Simulation summary

SCAN+rVV10 predicts that Bi2As2Se3O4 (space group Amm2) (remark: doubtful: the gap is so narrow that the bands may be inverted) has an electron effective mass m* of 0.35 m0. DFT (r2SCAN) gives niobium sesquioxide (Nb2O3) (space group R-3) (remark: doubtful: the gap is so narrow that the bands may be inverted) an electron effective mass m* of 3.76 m0. hybrid DFT (HSE06) predicts that a sheet of AlSiTe (space group R-3m) (1 layer) has an electron effective mass m* of 0.37 m0. DFT (r2SCAN) predicts that KLaCdF6 (space group P-6) has an electron effective mass m* of 0.67 m0. HISS gives ordered W0.5Mo0.5S0.5Se1.5 (space group P2/m) (remark: doubtful) an electron effective mass m* of 0.49 m0. DFT (r2SCAN) gives AgCdHgAlS4 (space group Ama2) an electron effective mass m* of 0.19 m0. DFT (PBEsol) predicts that In2Al10P4Bi3As5 (space group P1) has an electron effective mass m* of 0.09 m0. r²SCAN+D3(BJ) predicts that VAlO3 (space group P2_1/m) (remark: not the ground state; doubtful) has an electron effective mass m* of 2.53 m0. DFT (PBEsol) predicts that B5As3Sb2 (space group C2) (remark: doubtful) has an electron effective mass m* of 0.29 m0. r²SCAN+D3(BJ) predicts that ordered InSe0.75S0.25 (space group P2/m) has an electron effective mass m* of 0.13 m0. HISS+SOC predicts that Cs2PbBr4 (space group C2/m) has an electron effective mass m* of 0.73 m0. r²SCAN+D3(BJ) predicts that a 2D slab of manganese(II) fluorosulfate (MnS2O6F2) (space group P-3) (3 layers thick) (remark: doubtful) has an electron effective mass m* of 7.88 m0. hybrid DFT (HSE06) predicts that ordered AlP0.2As0.2Sb0.6 (space group R3m) has an electron effective mass m* of 0.16 m0. DFT (PBEsol) predicts that Hg2TeO4 (space group P2/c) has an electron effective mass m* of 0.20 m0. DFT (r2SCAN) predicts that Sr2PbF6 (space group Immm) has an electron effective mass m* of 0.85 m0. MS1 predicts that Ca2LaInSeS3 (space group Pm) (remark: doubtful: the gap is so narrow that the bands may be inverted) has an electron effective mass m* of 0.61 m0.